{"formula": "monoclinic GaInSe3", "sg": "Cc, #9", "case": "neutral antisite gallium on the indium sublattice, 30 atoms per supercell, pure elements as reference", "xc": "r2SCAN+D4", "ΔEf [eV]": 0.00}
{"formula": "trigonal Mo3TiS4Se4", "sg": "P3m1, #156", "case": "neutral selenium-site vacancy (site 1 of 4), 36 atoms per supercell, pure elements as reference", "xc": "r2SCAN", "remark": "doubtful: it includes the strain energy of another functional's geometry", "ΔEf [eV]": 2.87}
{"formula": "Au4Ga3Sn3", "sg": "P3m1", "case": "neutral Ga-on-Au antisite (site 2 of 4), 40-atom cell, from the pure elements", "xc": "r2SCAN+SOC", "remark": "doubtful: it includes the strain energy of another functional's geometry", "ΔEf [eV]": 0.74}
{"formula": "rhombohedral NiRh3Mg4", "sg": "R-3m, #166", "case": "neutral antisite rhodium on the nickel sublattice, 32 atoms per supercell, pure elements as reference", "xc": "HSE06", "remark": "doubtful: it includes the strain energy of another functional's geometry", "ΔEf [eV]": -0.64}
{"formula": "Au2InAl3", "sg": "P-4m2", "case": "neutral Au interstitial, 24-atom cell, from the pure elements", "xc": "PET-OMat-S (machine-learned potential)", "ΔEf [eV]": 0.64}
{"formula": "B4PAs2Sb", "sg": "Cm", "case": "neutral P-on-Sb antisite, 48-atom cell, from the pure elements", "xc": "r2SCAN", "ΔEf [eV]": -1.68}
{"formula": "monoclinic GaIn6P4As3", "sg": "Cm, #8", "case": "neutral hydrogen interstitial, 28 atoms per supercell, pure elements as reference", "xc": "r2SCAN", "ΔEf [eV]": 1.45}
{"formula": "tetragonal PdBaN", "sg": "P4_2/mmc, #131", "case": "neutral nitrogen-site vacancy, 24 atoms per supercell, pure elements as reference", "xc": "r2SCAN", "ΔEf [eV]": 1.67}
{"formula": "OsTlO3", "sg": "R-3", "case": "neutral O vacancy, 40-atom cell, from the pure elements", "xc": "rMS-RPBEl", "remark": "doubtful: it includes the strain energy of another functional's geometry", "ΔEf [eV]": 2.51}
{"formula": "tetragonal Zn3Zr2Sc", "sg": "P4/mmm, #123", "case": "neutral zinc-site vacancy (next to 4 Sc and 4 Zr), 24 atoms per supercell, pure elements as reference", "xc": "r2SCAN+rVV10", "ΔEf [eV]": 2.00}
{"formula": "monoclinic NiTiSi4", "sg": "C2/m, #12", "case": "neutral antisite nickel on the silicon sublattice (next to 1 Ni, 3 Si and 3 Ti), 36 atoms per supercell, pure elements as reference", "xc": "PBEsol", "ΔEf [eV]": 0.38}
{"formula": "tetragonal Al2PtHf2", "sg": "P4/mbm, #127", "case": "neutral platinum interstitial, 40 atoms per supercell, pure elements as reference", "xc": "optB86b-vdW", "remark": "doubtful: it includes the strain energy of another functional's geometry", "ΔEf [eV]": -1.60}
{"formula": "LaCu4Ga6", "sg": "P-6m2", "case": "neutral Cu vacancy (9-fold site), 33-atom cell, from the pure elements", "xc": "PET-OMat-S (machine-learned potential)", "ΔEf [eV]": 0.38}
{"formula": "MnTa2F12", "case": "neutral F vacancy (site 6 of 6) in a sheet, 30-atom cell, from the pure elements", "xc": "r2SCAN+rVV10", "ΔEf [eV]": 5.79}
{"formula": "SrCu3O4", "sg": "Cmmm", "case": "neutral Cu interstitial, 32-atom cell, from the pure elements", "xc": "MACE-MPA-0 (machine-learned potential)", "ΔEf [eV]": 0.99}
{"formula": "cubic Ti3Si", "sg": "Pm-3n, #223", "case": "neutral titanium-site vacancy, 32-atom simulation cell, Si-rich chemical potentials", "xc": "HSE06", "remark": "doubtful: it includes the strain energy of another functional's geometry", "ΔEf [eV]": 0.57}